Relaxed structures from a DFT study of interstitial Li at the P core of the Lomer edge dislocation in GaP (F-43m)

They can include metastable forms and reference structures, such as a clean host or a free molecule. Learned potentials proposed many of the starting structures, and made any amorphous part.

The defect in the dipole's cell (Ga280LiP280, charge -2, net moment 1 μB), relaxed in r2SCAN:
561
Lattice="19.1433 -19.3605 -1.9294 19.1434 19.3605 1.9258 0 0 15.4207" pbc="T T T"
Ga 19.189 -17.283 0.002
P 21.205 -15.909 0.001
P 17.433 -15.796 0.018
Ga 19.67 -11.755 0.003
Ga 23.496 -11.807 0
Ga 15.908 -11.673 -0.001
Ga 12.145 -11.513 -0.002
P 25.491 -10.468 -0.001
P 21.604 -10.378 0.001
P 10.206 -10.256 0
P 14.076 -10.261 0
P 17.82 -10.334 0
Ga 8.29 -6.414 0
Ga 12.117 -6.415 0
Ga 15.872 -6.31 0
Ga 19.596 -6.22 -0.001
Ga 23.46 -6.207 -0.001
Ga 27.373 -6.167 -0.001
Ga 31.299 -6.16 -0.002
P 10.204 -5.161 0
P 6.454 -5.023 0.001
P 13.954 -5.024 0
P 17.657 -4.84 0
P 21.471 -4.828 -0.001
P 25.358 -4.779 -0.001
P 33.32 -4.785 -0.002
P 29.327 -4.738 -0.001
Ga 9 -1.192 0
Ga 11.42 -1.193 0
Ga 30.002 -1.244 -0.002
Ga 5.336 -0.79 0.001
Ga 15.092 -0.79 0
Ga 1.5 -0.705 0.001
Ga 18.952 -0.711 -0.001
Ga 22.85 -0.654 -0.001
Li 32.551 -0.73 -0.001
Ga 26.902 -0.617 -0.002
Ga 35.907 -0.586 -0.003
P 18.78 -18.639 1.921
Ga 17.614 -14.471 1.946
Ga 21.403 -14.547 1.93
P 23.411 -13.203 1.928
P 19.566 -13.111 1.937
P 15.834 -12.993 1.929
Ga 10.205 -8.966 1.927
Ga 14.066 -8.969 1.927
Ga 17.824 -8.995 1.928
Ga 21.606 -8.991 1.929
Ga 25.482 -9.04 1.93
P 8.27 -7.704 1.928
P 12.139 -7.704 1.927
P 15.945 -7.625 1.928
P 19.69 -7.589 1.928
P 23.535 -7.614 1.928
P 27.405 -7.593 1.934
Ga 10.204 -3.882 1.928
Ga 6.571 -3.715 1.929
Ga 13.838 -3.716 1.928
Ga 17.467 -3.481 1.927
Ga 21.289 -3.449 1.925
Ga 25.219 -3.374 1.932
Ga 33.43 -3.375 1.927
Ga 29.317 -3.301 1.947
P 8.448 -2.429 1.928
P 11.962 -2.431 1.929
P 4.913 -2.128 1.928
P 15.496 -2.129 1.927
P 19.284 -2.064 1.927
P 23.142 -2.031 1.924
P 35.531 -2.008 1.902
Ga 7.865 1.831 1.929
Ga 12.558 1.83 1.928
Ga 3.898 2.018 1.931
Ga 16.532 2.013 1.927
Ga 20.393 2.062 1.926
Ga 24.162 2.12 1.911
Ga 34.63 2.194 1.925
Ga 31.016 2.515 1.9
Ga 27.686 2.595 1.945
P 10.212 2.979 1.929
P 6.001 3.331 1.929
P 14.426 3.327 1.928
P 18.375 3.441 1.928
P 22.185 3.508 1.926
P 25.74 3.785 1.935
P 32.948 3.759 1.926
P 29.378 4.098 1.925
Ga 8.27 7.409 1.929
Ga 12.146 7.409 1.928
Ga 16.063 7.552 1.928
Ga 19.894 7.596 1.928
Ga 23.645 7.694 1.927
Ga 27.413 7.846 1.925
P 10.207 8.87 1.928
P 14.066 8.894 1.928
P 17.957 8.976 1.928
P 21.732 9.03 1.927
P 25.481 9.097 1.926
Ga 19.948 13.148 1.927
Ga 23.678 13.053 1.927
Ga 16.085 13.157 1.927
P 18.071 14.538 1.927
P 21.892 14.521 1.927
P 27.146 -1.963 1.951
P 31.459 -2.004 1.958
Ga 35.84 -0.656 3.84
Ga 31.896 -0.615 3.829
P 34.049 0.826 3.826
P 28.227 1.283 3.848
Ga 33.037 5.084 3.846
Ga 29.358 5.352 3.846
Ga 18.24 15.928 3.847
Ga 19.157 -17.297 3.852
P 21.18 -15.918 3.854
P 17.369 -15.847 3.857
Ga 19.668 -11.754 3.861
Ga 23.493 -11.81 3.856
Ga 15.905 -11.67 3.854
Ga 12.143 -11.509 3.857
P 25.489 -10.473 3.856
P 21.603 -10.378 3.858
P 10.205 -10.254 3.856
P 14.074 -10.258 3.856
P 17.819 -10.334 3.856
Ga 8.29 -6.414 3.856
Ga 12.117 -6.414 3.855
Ga 15.872 -6.309 3.855
Ga 19.596 -6.219 3.855
Ga 23.456 -6.21 3.856
Ga 27.372 -6.16 3.869
Ga 31.307 -6.148 3.859
P 10.204 -5.161 3.856
P 6.455 -5.023 3.856
P 13.953 -5.024 3.856
P 17.657 -4.839 3.854
P 21.471 -4.828 3.854
P 25.356 -4.784 3.858
P 33.332 -4.783 3.857
P 29.325 -4.723 3.88
Ga 8.994 -1.19 3.856
Ga 11.416 -1.19 3.856
Ga 5.317 -0.79 3.855
Ga 15.093 -0.79 3.855
Ga 1.455 -0.707 3.853
Ga 18.952 -0.712 3.854
Ga 22.842 -0.667 3.853
Ga 26.77 -0.589 3.854
P 7.424 0.513 3.855
P 12.989 0.512 3.856
P 3.517 0.669 3.855
P 16.896 0.666 3.854
P 20.774 0.715 3.854
P 24.649 0.803 3.85
P 30.466 1.276 3.85
Ga 10.21 4.446 3.857
Ga 6.155 4.713 3.858
Ga 14.265 4.711 3.855
Ga 18.163 4.807 3.855
Ga 21.967 4.86 3.854
Ga 25.65 5.098 3.86
P 8.251 5.962 3.857
P 12.168 5.961 3.856
P 16.152 6.154 3.855
P 20.008 6.23 3.855
P 23.714 6.375 3.858
P 27.423 6.564 3.852
P 31.284 6.574 3.855
Ga 10.203 10.314 3.858
Ga 14.069 10.324 3.858
Ga 17.948 10.368 3.855
Ga 21.726 10.37 3.855
Ga 25.487 10.391 3.854
P 16.017 11.747 3.855
P 23.608 11.736 3.854
P 12.139 11.771 3.861
P 19.859 11.775 3.854
Ga 22.08 15.881 3.855
P 20.265 17.302 3.851
P 18.775 -18.643 5.782
Ga 21.391 -14.553 5.781
Ga 17.591 -14.497 5.782
P 23.403 -13.208 5.781
P 19.549 -13.125 5.782
P 15.833 -12.992 5.782
Ga 10.204 -8.964 5.783
Ga 14.066 -8.966 5.783
Ga 17.823 -8.994 5.783
Ga 21.606 -8.99 5.783
Ga 25.481 -9.044 5.784
P 8.269 -7.703 5.784
P 12.138 -7.703 5.783
P 15.945 -7.622 5.783
P 19.69 -7.589 5.782
P 23.536 -7.615 5.783
P 27.405 -7.599 5.788
Ga 10.204 -3.882 5.783
Ga 6.571 -3.714 5.783
Ga 13.838 -3.715 5.783
Ga 17.47 -3.481 5.782
Ga 21.295 -3.451 5.781
Ga 25.237 -3.378 5.782
Ga 33.455 -3.373 5.78
Ga 29.35 -3.257 5.79
P 8.448 -2.429 5.783
P 11.961 -2.429 5.784
P 4.911 -2.128 5.783
P 15.497 -2.129 5.782
P 19.289 -2.064 5.782
P 23.153 -2.035 5.782
P 35.538 -2.026 5.774
P 27.159 -1.933 5.783
P 31.532 -1.933 5.784
Ga 7.855 1.829 5.784
Ga 12.557 1.83 5.783
Ga 3.879 2.014 5.784
Ga 16.533 2.013 5.782
Ga 20.395 2.06 5.782
Ga 24.165 2.122 5.779
Ga 34.532 2.12 5.766
Ga 27.699 2.561 5.776
Ga 31.001 2.557 5.771
P 10.208 2.978 5.783
P 5.988 3.327 5.784
P 14.426 3.326 5.783
P 18.376 3.44 5.783
P 22.186 3.507 5.784
P 25.757 3.769 5.782
P 32.94 3.77 5.779
P 29.351 4.11 5.777
Ga 8.269 7.406 5.785
Ga 12.146 7.406 5.784
Ga 16.065 7.549 5.783
Ga 19.894 7.596 5.782
Ga 23.643 7.696 5.785
Ga 27.414 7.846 5.78
P 10.207 8.866 5.785
P 14.067 8.889 5.784
P 17.958 8.976 5.782
P 21.731 9.031 5.783
P 25.481 9.098 5.781
Ga 19.949 13.149 5.78
Ga 23.679 13.052 5.782
Ga 16.092 13.153 5.784
P 18.073 14.543 5.777
P 21.893 14.521 5.782
Ga 19.157 -17.297 7.712
P 21.18 -15.918 7.709
P 17.37 -15.847 7.707
Ga 19.668 -11.755 7.703
Ga 23.491 -11.812 7.707
Ga 15.905 -11.67 7.71
Ga 12.143 -11.51 7.708
P 25.487 -10.476 7.708
P 21.602 -10.38 7.706
P 10.205 -10.254 7.71
P 14.074 -10.259 7.709
P 17.819 -10.334 7.709
Ga 8.29 -6.414 7.712
Ga 12.117 -6.414 7.711
Ga 15.872 -6.308 7.711
Ga 19.598 -6.219 7.71
Ga 23.461 -6.208 7.709
Ga 27.382 -6.156 7.709
Ga 31.314 -6.152 7.708
P 10.204 -5.161 7.711
P 6.455 -5.023 7.711
P 13.954 -5.023 7.711
P 17.659 -4.839 7.71
P 21.474 -4.828 7.71
P 25.364 -4.78 7.71
P 33.332 -4.779 7.708
P 29.345 -4.705 7.709
Ga 8.993 -1.19 7.711
Ga 11.416 -1.19 7.711
Ga 5.314 -0.79 7.711
Ga 15.093 -0.79 7.71
Ga 1.452 -0.711 7.711
Ga 18.953 -0.713 7.71
Ga 22.844 -0.671 7.71
Ga 35.846 -0.667 7.708
Ga 26.785 -0.586 7.709
Ga 31.909 -0.587 7.708
P 7.421 0.512 7.711
P 12.989 0.512 7.71
P 3.511 0.667 7.712
P 16.898 0.666 7.71
P 20.776 0.714 7.71
P 24.656 0.795 7.709
P 34.038 0.801 7.708
P 28.23 1.29 7.71
P 30.469 1.291 7.708
Ga 10.208 4.444 7.711
Ga 6.149 4.71 7.711
Ga 14.265 4.71 7.71
Ga 18.164 4.806 7.71
Ga 21.965 4.862 7.709
Ga 25.658 5.088 7.709
Ga 33.04 5.085 7.708
Ga 29.351 5.351 7.708
P 8.247 5.958 7.711
P 12.168 5.959 7.711
P 16.153 6.153 7.711
P 20.008 6.231 7.709
P 23.719 6.369 7.71
P 27.42 6.567 7.709
P 31.28 6.568 7.708
Ga 10.206 10.311 7.712
Ga 14.072 10.322 7.711
Ga 17.951 10.365 7.71
Ga 21.724 10.373 7.709
Ga 25.488 10.391 7.71
P 16.02 11.744 7.711
P 23.608 11.736 7.71
P 12.143 11.771 7.712
P 19.858 11.778 7.708
Ga 18.251 15.917 7.707
Ga 22.08 15.881 7.709
P 20.262 17.3 7.707
P 18.78 -18.639 9.642
Ga 17.613 -14.471 9.619
Ga 21.402 -14.549 9.633
P 23.41 -13.205 9.635
P 19.566 -13.112 9.627
P 15.834 -12.993 9.636
Ga 10.205 -8.966 9.639
Ga 14.066 -8.969 9.638
Ga 17.824 -8.996 9.637
Ga 21.604 -8.993 9.635
Ga 25.48 -9.045 9.633
P 8.27 -7.704 9.638
P 12.139 -7.704 9.638
P 15.945 -7.625 9.637
P 19.691 -7.59 9.637
P 23.535 -7.617 9.635
P 27.405 -7.599 9.63
Ga 10.204 -3.881 9.639
Ga 6.571 -3.714 9.639
Ga 13.838 -3.715 9.638
Ga 17.47 -3.481 9.638
Ga 21.295 -3.451 9.638
Ga 25.237 -3.377 9.637
Ga 33.455 -3.373 9.636
Ga 29.35 -3.257 9.628
P 8.448 -2.429 9.639
P 11.961 -2.429 9.639
P 4.911 -2.128 9.64
P 15.497 -2.129 9.638
P 19.289 -2.064 9.638
P 23.152 -2.035 9.638
P 35.538 -2.027 9.641
P 27.159 -1.933 9.635
P 31.533 -1.933 9.633
Ga 7.855 1.829 9.639
Ga 12.557 1.829 9.638
Ga 3.879 2.014 9.639
Ga 16.533 2.012 9.637
Ga 20.395 2.06 9.638
Ga 24.165 2.122 9.64
Ga 34.532 2.12 9.65
Ga 27.7 2.561 9.643
Ga 31.002 2.558 9.644
P 10.208 2.977 9.638
P 5.987 3.327 9.638
P 14.426 3.326 9.638
P 18.376 3.44 9.638
P 22.186 3.507 9.636
P 25.757 3.769 9.636
P 32.941 3.77 9.637
P 29.352 4.11 9.64
Ga 8.269 7.405 9.638
Ga 12.147 7.406 9.638
Ga 16.065 7.549 9.638
Ga 19.895 7.595 9.637
Ga 23.643 7.696 9.634
Ga 27.414 7.846 9.638
P 10.208 8.864 9.638
P 14.068 8.89 9.638
P 17.959 8.974 9.638
P 21.731 9.032 9.636
P 25.482 9.097 9.637
Ga 19.95 13.147 9.638
Ga 23.679 13.053 9.637
Ga 16.093 13.153 9.638
P 18.075 14.539 9.638
P 21.892 14.522 9.637
P 17.433 -15.796 11.546
Ga 27.372 -6.16 11.549
P 29.325 -4.722 11.54
Ga 19.189 -17.284 11.562
P 21.205 -15.909 11.563
Ga 19.669 -11.755 11.561
Ga 23.495 -11.81 11.563
Ga 15.908 -11.673 11.565
Ga 12.145 -11.513 11.567
P 25.49 -10.473 11.562
P 21.603 -10.379 11.563
P 10.206 -10.256 11.566
P 14.076 -10.261 11.565
P 17.82 -10.335 11.564
Ga 8.291 -6.415 11.566
Ga 12.118 -6.415 11.566
Ga 15.872 -6.31 11.565
Ga 19.596 -6.22 11.565
Ga 23.456 -6.212 11.562
Ga 31.307 -6.148 11.558
P 10.204 -5.161 11.566
P 6.455 -5.024 11.566
P 13.954 -5.025 11.565
P 17.658 -4.84 11.565
P 21.471 -4.828 11.566
P 25.355 -4.785 11.561
P 33.332 -4.783 11.56
Ga 8.994 -1.19 11.566
Ga 11.416 -1.19 11.566
Ga 5.317 -0.789 11.567
Ga 15.093 -0.79 11.566
Ga 1.456 -0.707 11.57
Ga 18.952 -0.711 11.566
Ga 22.842 -0.667 11.567
Ga 35.84 -0.656 11.575
Ga 26.769 -0.589 11.564
Ga 31.898 -0.615 11.587
P 7.424 0.513 11.567
P 12.989 0.512 11.566
P 3.517 0.669 11.568
P 16.896 0.667 11.565
P 20.774 0.715 11.566
P 24.649 0.804 11.568
P 34.05 0.827 11.59
P 28.228 1.282 11.571
P 30.466 1.276 11.565
Ga 10.21 4.445 11.565
Ga 6.155 4.712 11.565
Ga 14.265 4.71 11.566
Ga 18.163 4.807 11.565
Ga 21.967 4.86 11.565
Ga 25.65 5.098 11.558
Ga 33.037 5.083 11.57
Ga 29.359 5.352 11.571
P 8.251 5.96 11.565
P 12.169 5.96 11.566
P 16.153 6.153 11.566
P 20.009 6.23 11.565
P 23.714 6.375 11.56
P 27.423 6.564 11.566
P 31.284 6.574 11.561
Ga 10.206 10.311 11.564
Ga 14.072 10.322 11.565
Ga 17.951 10.366 11.565
Ga 21.726 10.37 11.565
Ga 25.487 10.39 11.565
P 16.02 11.744 11.564
P 23.608 11.736 11.564
P 12.142 11.771 11.564
P 19.859 11.776 11.566
Ga 18.251 15.917 11.568
Ga 22.08 15.882 11.565
P 20.262 17.3 11.567
P 18.851 -18.625 13.492
Ga 17.617 -14.47 13.493
Ga 21.407 -14.545 13.492
P 23.415 -13.201 13.492
P 19.57 -13.109 13.493
P 15.836 -12.995 13.493
Ga 10.205 -8.966 13.493
Ga 14.067 -8.97 13.493
Ga 17.825 -8.996 13.493
Ga 21.605 -8.992 13.492
Ga 25.482 -9.041 13.488
P 8.27 -7.704 13.494
P 12.139 -7.705 13.493
P 15.946 -7.625 13.493
P 19.691 -7.59 13.492
P 23.535 -7.615 13.492
P 27.405 -7.593 13.485
Ga 10.204 -3.882 13.493
Ga 6.572 -3.715 13.493
Ga 13.838 -3.716 13.493
Ga 17.467 -3.482 13.493
Ga 21.289 -3.449 13.494
Ga 25.218 -3.375 13.486
Ga 33.431 -3.375 13.488
Ga 29.317 -3.298 13.473
P 8.449 -2.429 13.494
P 11.962 -2.431 13.493
P 4.913 -2.128 13.495
P 15.496 -2.129 13.493
P 19.284 -2.064 13.493
P 23.141 -2.031 13.496
P 27.145 -1.963 13.466
P 31.462 -2.003 13.457
P 35.532 -2.008 13.513
Ga 7.865 1.831 13.493
Ga 12.558 1.83 13.493
Ga 3.898 2.018 13.493
Ga 16.532 2.013 13.493
Ga 20.393 2.063 13.494
Ga 24.162 2.12 13.507
Ga 34.631 2.194 13.491
Ga 31.017 2.515 13.515
Ga 27.686 2.595 13.474
P 10.212 2.979 13.493
P 6 3.331 13.493
P 14.426 3.327 13.494
P 18.374 3.441 13.493
P 22.185 3.509 13.494
P 25.74 3.785 13.484
P 32.948 3.759 13.489
P 29.379 4.097 13.492
Ga 8.27 7.406 13.492
Ga 12.147 7.406 13.493
Ga 16.065 7.549 13.493
Ga 19.894 7.596 13.492
Ga 23.645 7.693 13.492
Ga 27.413 7.846 13.493
P 10.207 8.866 13.492
P 14.067 8.889 13.493
P 17.958 8.976 13.492
P 21.732 9.03 13.492
P 25.481 9.097 13.492
Ga 19.949 13.148 13.495
Ga 23.679 13.052 13.492
Ga 16.093 13.153 13.492
P 18.074 14.542 13.498
P 21.893 14.521 13.493
P 7.436 0.515 15.421
P 12.99 0.512 15.421
P 3.546 0.673 15.422
P 16.896 0.666 15.42
P 20.773 0.716 15.42
P 24.671 0.793 15.419
P 34.222 0.973 15.418
P 30.436 1.209 15.418
P 28.191 1.365 15.42
Ga 10.211 4.446 15.422
Ga 6.158 4.714 15.422
Ga 14.265 4.711 15.421
Ga 18.162 4.808 15.421
Ga 21.964 4.863 15.42
Ga 25.655 5.093 15.42
Ga 33.042 5.076 15.418
Ga 29.357 5.345 15.419
P 8.253 5.963 15.422
P 12.169 5.962 15.421
P 16.152 6.155 15.421
P 20.007 6.233 15.42
P 23.717 6.372 15.42
P 27.425 6.562 15.419
P 31.285 6.566 15.419
Ga 10.203 10.314 15.419
Ga 14.069 10.324 15.418
Ga 17.949 10.367 15.42
Ga 21.726 10.369 15.42
Ga 25.487 10.391 15.42
P 16.017 11.746 15.421
P 23.607 11.736 15.42
P 12.139 11.771 15.416
P 19.859 11.775 15.421
Ga 18.241 15.928 15.427
Ga 22.081 15.881 15.42
P 20.265 17.302 15.424
